## HfN (hafnium nitride) [Fm3̄m, No. 225], Ir impurity, rich limits set by the pure elements or spontaneous vacancies, ignoring other compounds
r²SCAN results
remark: this method missed its lab check
equilibrium activation energy Q for diffusion via Hf vacancies in the Hf-rich limit, measured from its lowest-energy site: 4.66 eV
activation energy for N-vacancy-mediated diffusion at equilibrium under Hf-rich conditions, referenced to the most stable site: 3.21 eV
activation energy for Hf-vacancy-mediated diffusion at equilibrium under N-rich conditions, referenced to the most stable site: 2.76 eV
equilibrium activation energy Q for diffusion via N vacancies in the N-rich limit, measured from its lowest-energy site: 4.84 eV

## HfB₂ (hafnium diboride) [P6/mmm, No. 191], Re impurity, rich limits set by the pure elements or spontaneous vacancies, ignoring other compounds
optB86b-vdW on r²SCAN geometries results
remark: the same calculation in r2SCAN missed its lab check; may not be converged with the cell's size; this route is in doubt
equilibrium activation energy Q for diffusion via Hf vacancies in the Hf-rich limit, measured from its lowest-energy site: 9.97 eV
activation energy for Hf-vacancy-mediated diffusion at equilibrium under B-rich conditions, referenced to the most stable site: 6.85 eV